[DFT (r2SCAN)] RhLiNa₂Cl₆ [R3, #146], uniaxially strained by +1.6% along [0001], zero transverse strain: ⟨dNN⟩ = 2.463 Å, smallest first-neighbour distance of chlorine = 2.367 Å, distance from Cl to its farthest first-shell neighbor = 2.859 Å
[DFT (r2SCAN)] β-WP₂, +6.75% [010]/[100] shear strain: ⟨dNN⟩ = 2.250 Å, smallest first-neighbour distance of tungsten = 2.437 Å, distance from W to its farthest first-shell neighbor = 2.538 Å
[DFT (r2SCAN)] Zr₂PbBaO₆ [Imm2, #44] (remark: doubtful: two programs disagree under PBEsol): ⟨dNN⟩ = 2.165 Å
[DFT (r2SCAN)] Al₂CuCo [Cmme, #67], at the lattice parameters of IrCuAl₂: ⟨dNN⟩ = 2.544 Å, mean bond length between the Co site and its 14 nearest neighbours = 2.757 Å
[DFT (r2SCAN)] LaAgMo2O8 [I-4], +3% biaxial strain in the (001) plane, other dimensions held: ⟨dNN⟩ = 1.907 Å, smallest first-neighbour distance of oxygen = 1.780 Å, distance from O to its farthest first-shell neighbor = 1.783 Å
[DFT (r2SCAN)] Cu₃W₄ [P6/mmm, #191], at the lattice parameters of Nb₄Cu₃: ⟨dNN⟩ = 2.565 Å, W-site bond distance averaged over the first neighbor shell = 2.927 Å
[r²SCAN+D3(BJ)] 1T-HfS₂, (0001) plane strained biaxially by +1.5%, remaining dimensions unchanged: ⟨dNN⟩ = 2.547 Å, smallest first-neighbour distance of hafnium = 2.547 Å, distance from Hf to its farthest first-shell neighbor = 2.547 Å
[DFT (r2SCAN)] AlCuNiTa [F-43m, #216], at the lattice parameters of TaIrCuAl: ⟨dNN⟩ = 2.666 Å, mean bond length between the Ni site and its 8 nearest neighbours = 2.666 Å
[DFT (r2SCAN)] Y2Se2Te [P-3m1], on the lattice of Y2S2Te: ⟨dNN⟩ = 2.832 Å, mean bond length between the Se site and its 4 nearest neighbours = 2.785 Å
[hybrid DFT (HSE06)] Au₄KCs₃ [Pm-3m, #221], at the lattice parameters of Cs₃RbAu₄: ⟨dNN⟩ = 3.697 Å, mean bond length between the K site and its 6 nearest neighbours = 3.697 Å
[DFT (r2SCAN)] Ag₈Re [I4/mmm, #139], at the lattice parameters of RePt₈: ⟨dNN⟩ = 2.771 Å, mean bond length between the Ag site and its 12 nearest neighbours = 2.781 Å
[hybrid DFT (HSE06)] Zn₃S₂Te [I-4m2, #119], (001) plane strained biaxially by +3.6%, remaining dimensions unchanged: ⟨dNN⟩ = 2.481 Å, smallest first-neighbour distance of tellurium = 2.655 Å, distance from Te to its farthest first-shell neighbor = 2.655 Å
[DFT (r2SCAN)] NaRb2TlBr6 [R-3], on the lattice of NaRb2TlCl6: ⟨dNN⟩ = 2.797 Å, mean bond length between the Br site and its 2 nearest neighbours = 2.686 Å
[DFT (r2SCAN)] Sc₂O₂Se [P-3m1, #164], at the lattice parameters of Sc₂O₂S: ⟨dNN⟩ = 2.229 Å, mean bond length between the Se site and its 6 nearest neighbours = 2.747 Å
[DFT (r2SCAN)] SrCu5 [F-43m], on the lattice of SrAu5: ⟨dNN⟩ = 2.845 Å, Cu-site bond distance averaged over the first neighbor shell = 2.994 Å
[DFT (r2SCAN)] beta-TiAl₂O₅, uniaxially strained by +2% along [001], zero transverse strain: ⟨dNN⟩ = 1.853 Å, smallest first-neighbour distance of titanium = 1.838 Å, distance from Ti to its farthest first-shell neighbor = 2.181 Å
[r²SCAN+D3(BJ)] 2H-WS₂, uniaxially strained by +2% along [1-100], zero transverse strain: ⟨dNN⟩ = 2.408 Å, smallest first-neighbour distance of sulfur = 2.408 Å, distance from S to its farthest first-shell neighbor = 2.422 Å
[DFT (r2SCAN)] SnVTa [Imma, #74], at the lattice parameters of TaVAl: ⟨dNN⟩ = 2.655 Å, mean bond length between the Sn site and its 6 nearest neighbours = 2.545 Å
[hybrid DFT (HSE06)] MoWPbSrO₈ [I-4, #82], at the lattice parameters of BaSrWMoO₈: ⟨dNN⟩ = 1.926 Å, mean bond length between the Pb site and its 8 nearest neighbours = 2.706 Å
[DFT (r2SCAN)] Ni₄W [I4/mmm, #139], at the lattice parameters of WRh₄: ⟨dNN⟩ = 2.670 Å, mean bond length between the Ni site and its 12 nearest neighbours = 2.712 Å
[DFT (r2SCAN)] CdCsAs [C2/m, #12], at the lattice parameters of CsZnAs: ⟨dNN⟩ = 2.889 Å, mean bond length between the Cd site and its 5 nearest neighbours = 2.724 Å
[r²SCAN+D3(BJ)] Sb₂Se₂Te [R3m, #160], uniaxially strained by +2.4% along [1-100], zero transverse strain: ⟨dNN⟩ = 2.904 Å, smallest first-neighbour distance of tellurium = 2.970 Å, distance from Te to its farthest first-shell neighbor = 2.971 Å
[DFT (r2SCAN)] HfTaZrSi6 [P2], on the lattice of HfTaVSi6: ⟨dNN⟩ = 2.550 Å, mean bond length between the Zr site and its 10 nearest neighbours = 2.695 Å
[DFT (r2SCAN)] CdSc2ZrO [P4/mmm], on the lattice of MgSc2ZrO: ⟨dNN⟩ = 2.414 Å, mean bond length between the Cd site and its 12 nearest neighbours = 3.166 Å